DFT results

[r²SCAN] trigonal PtBiSbO₆ (space group P3̄1c), at 300 K: frequency below which heat is carried in 100 nm grains (50%) = 71 cm-1, frequency below which heat is carried in 100 nm grains (90%) = 210 cm-1
[r²SCAN] orthorhombic YOS (space group Cmce), at 300 K: frequency below which heat is carried in 100 nm grains (50%) = 115 cm-1, frequency below which heat is carried in 100 nm grains (90%) = 382 cm-1
[r2SCAN+rVV10] orthorhombic GaBiSr₂Se₅ (space group Cmc2₁), at 600 K: frequency below which heat is carried in 100 nm grains (50%) = 38 cm-1, frequency below which heat is carried in 100 nm grains (90%) = 121 cm-1
[r²SCAN] LiAlSi2O6 (space group C2/c), at 300 K: frequency below which heat is carried in 100 nm grains (50%) = 119 cm-1, frequency below which heat is carried in 100 nm grains (90%) = 488 cm-1
[r2SCAN+rVV10] orthorhombic ZnSr₂P₂ (space group Ibam), at 600 K: frequency below which heat is carried in 100 nm grains (50%) = 52 cm-1, frequency below which heat is carried in 100 nm grains (90%) = 144 cm-1
[r2SCAN+U] double perovskite PtCoLa₂O₆, at 300 K: frequency below which heat is carried in 100 nm grains (50%) = 62 cm-1, frequency below which heat is carried in 100 nm grains (90%) = 187 cm-1
[r²SCAN] orthorhombic GaCu₂TbSr₂O₇ (space group Ima2), at 300 K: frequency below which heat is carried in 100 nm grains (50%) = 76 cm-1, frequency below which heat is carried in 100 nm grains (90%) = 389 cm-1
[r²SCAN] monoclinic W₂SmTlO₈ (space group C2/c), at 300 K: frequency below which heat is carried in 100 nm grains (50%) = 78 cm-1, frequency below which heat is carried in 100 nm grains (90%) = 373 cm-1
[r2SCAN+rVV10] rhombohedral Bi₂Te₂S (space group R3m), at 300 K: frequency below which heat is carried in 100 nm grains (50%) = 33 cm-1, frequency below which heat is carried in 100 nm grains (90%) = 88 cm-1
[r²SCAN] tetragonal Pd₂La₂O₅ (space group P4₂/m), at 300 K: frequency below which heat is carried in 100 nm grains (50%) = 75 cm-1, frequency below which heat is carried in 100 nm grains (90%) = 192 cm-1
[r²SCAN] MnPd2 (space group Pnma), at 600 K: frequency below which heat is carried in 100 nm grains (50%) = 75 cm-1, frequency below which heat is carried in 100 nm grains (90%) = 148 cm-1
[r2SCAN+rVV10] monoclinic Au₂SeS (space group Cm), at 600 K: frequency below which heat is carried in 100 nm grains (50%) = 47 cm-1, frequency below which heat is carried in 100 nm grains (90%) = 102 cm-1
[r²SCAN] orthorhombic CuNa₂P (space group Cmcm), at 300 K: frequency below which heat is carried in 100 nm grains (50%) = 74 cm-1, frequency below which heat is carried in 100 nm grains (90%) = 162 cm-1
[r²SCAN] monoclinic BiIrP (space group P2₁/c), at 600 K: frequency below which heat is carried in 100 nm grains (50%) = 69 cm-1, frequency below which heat is carried in 100 nm grains (90%) = 117 cm-1
[r²SCAN] KCuHfS3 (space group Cmcm), at 300 K: frequency below which heat is carried in 100 nm grains (50%) = 62 cm-1, frequency below which heat is carried in 100 nm grains (90%) = 133 cm-1
[r2SCAN+U] double perovskite TaFeCa₂O₆, at 300 K: frequency below which heat is carried in 100 nm grains (50%) = 87 cm-1, frequency below which heat is carried in 100 nm grains (90%) = 288 cm-1
[r²SCAN] orthorhombic magnesium dititanate (space group Cmc2₁), at 300 K: frequency below which heat is carried in 100 nm grains (50%) = 98 cm-1, frequency below which heat is carried in 100 nm grains (90%) = 314 cm-1
[r²SCAN] tetragonal Rh₅Ta₄Sb₅ (space group I4̄), at 600 K: frequency below which heat is carried in 100 nm grains (50%) = 60 cm-1, frequency below which heat is carried in 100 nm grains (90%) = 146 cm-1
[r2SCAN+U] rhombohedral NiFe₂P₃O₁₂ (space group R3̄c), at 600 K: frequency below which heat is carried in 100 nm grains (50%) = 64 cm-1, frequency below which heat is carried in 100 nm grains (90%) = 192 cm-1
[r²SCAN] NaInW2O8 (space group P2/c), at 300 K: frequency below which heat is carried in 100 nm grains (50%) = 65 cm-1, frequency below which heat is carried in 100 nm grains (90%) = 265 cm-1
[r²SCAN] monoclinic AlAuAg₂F₆ (space group C2/m), at 300 K: frequency below which heat is carried in 100 nm grains (50%) = 44 cm-1, frequency below which heat is carried in 100 nm grains (90%) = 250 cm-1
[r2SCAN+rVV10] rhombohedral Er₆CsCI₁₂ (space group R3̄), at 300 K: frequency below which heat is carried in 100 nm grains (50%) = 24 cm-1, frequency below which heat is carried in 100 nm grains (90%) = 66 cm-1
[r²SCAN] LaY(AsO4)2 (space group I-4), at 300 K: frequency below which heat is carried in 100 nm grains (50%) = 92 cm-1, frequency below which heat is carried in 100 nm grains (90%) = 236 cm-1
[r²SCAN] Ru2O5 (space group C2/m), at 300 K: frequency below which heat is carried in 100 nm grains (50%) = 106 cm-1, frequency below which heat is carried in 100 nm grains (90%) = 255 cm-1